Simulation summary

[HSE06 hybrid DFT] Mg3ZnAl3Ge2 [P-62m, No. 189], (10-10) slab, thickness t = 5.8 Å: calculated band-gap energy = 0.00 eV
[DFT (PBEsol)] YScPd4Sn2 [R-3m], (11-20) surface, 9.3 Å film: calculated band-gap energy = 0.00 eV
[r2SCAN meta-GGA] Ba5S4Te [I4/m, No. 87] (remark: doubtful): direction-averaged hole mass m_h (harmonic mean) = 0.698 m₀
[DFT (PBEsol)] BaSr2Cu [R-3m, No. 166], (11-20) slab, thickness t = 4.3 Å: γ_surf = 0.51 J m⁻²
[ωB97X] Ba2GeSe4 [P21/m, No. 11], Pb at the Ge position, 1 in every 4 substituted: calculated largest eigenvalue gap in the neighborhood of the Fermi level = 6.601 eV, calculated E_LUMO − E_HOMO = 6.601 eV
[r2SCAN meta-GGA] CsAgZrF6 [P312], neutral Cs vacancy, 54-atom cell: M_tot per cell = 1 μ_B, highest spin moment of any atom = 0.129 μ_B
[r2SCAN meta-GGA] stannite-type Cu2ZnSiTe4, Pt at the Zn position, 1 in every 4 substituted (remark: doubtful): substitutional energy = 1.16 eV
[DFT (PBEsol)] CdAt3 [C2, No. 5], I at the At position (site 1 of 4), 1 in every 24 substituted: substitutional energy = -0.27 eV
[HSE12s] Fe3Al [Fm-3m], Ga substituting for Fe (next to 8 Fe), 4.17% Ga: average DOS within approximately ±0.4 eV of the Fermi level = 0.305 states/eV per atom, DOS spin polarization near E_F = -32.95 %, M_tot per cell = 64.9 μ_B, highest spin moment of any atom = 3.281 μ_B
[HSE12s] LaPtSn2 [P21/m]: average DOS within approximately ±0.4 eV of the Fermi level = 0.308 states/eV per atom
[r2SCAN meta-GGA] VAu6Cu [Pmmm, No. 47], neutral vanadium on the Cu site, 32-atom host supercell, chemical potentials taken from the elemental phases: defect formation energy = 0.18 eV
[EV93] Ti2SnPtSe8 [C2/m], sheet, 2 layers: calculated direct gap E_g,dir = 0.600 eV
[HSE06 hybrid DFT] marcasite-type CoSe2, (0 1 0) slab, thickness t = 8.6 Å: calculated band-gap energy = 0.00 eV; vs experiment: bulk CoSe2 (pyrite, Pa-3): band gap = 0 eV (a metal, no gap)
[DFT-LDA] ZnTe [F-43m, No. 216], P at the Zn position, 1 in every 16 substituted (remark: doubtful: it includes the strain energy of another functional's geometry): substitutional energy = 3.49 eV
[HSE06 hybrid DFT] CaNiGa6 [P4/mmm, No. 123], In at the Ga position (9-fold site), 1 in every 24 substituted: substitutional energy = 0.39 eV
[r2SCAN meta-GGA] CrZn4, (110)-oriented film, ~13 Å thick ({210} of the parent cubic lattice), outermost Zn replaced by Ag: work function φ = 4.13 eV
[r2SCAN+D3(BJ)] BiSbS2I2 [Pmn21], sheet, 2 layers: E_vac − E_VBM = 5.88 eV
[rev-vdW-DF2] Sb2AsS2 [C2/m], Ca substituting for Sb (3-fold site), 1 in 12: substitutional energy = -2.26 eV
[HSE06 hybrid DFT] RhCu2Zn5 [C2/m, No. 12], neutral Zn on the Rh site, 32-atom host supercell: average DOS within approximately ±0.4 eV of the Fermi level = 0.234 states/eV per atom
[r2SCAN meta-GGA] LaIrZn [Pnma, No. 62], neutral La vacancy, 24-atom host supercell: mean outward displacement of first-shell atoms from the defect site = -0.049 Å, maximum displacement of a host atom from its unrelaxed position = 0.185 Å
[HSE06 hybrid DFT] pyrite-type SiN2, Ru at the Si position, 1 in every 16 substituted: calculated largest eigenvalue gap in the neighborhood of the Fermi level = 3.291 eV, calculated E_LUMO − E_HOMO = 1.746 eV, M_tot per cell = 2 μ_B, highest spin moment of any atom = 1.571 μ_B
[DFT (PBEsol)] Ba2In2O5 [C2/m, No. 12], K at the Ba position, 12.5% K substitution: M_tot per cell = 1 μ_B, highest spin moment of any atom = 0.493 μ_B
[r2SCAN meta-GGA] Rb2K4SbBi [P-6m2], Sr substituting for Rb (next to 3 Bi and 6 K), 25% Sr: calculated E_LUMO − E_HOMO = 0.000 eV
[rVV10] HgCN2 [P21/c], Ge substituting for N (3-fold site), 1 in 16: substitutional energy = 0.65 eV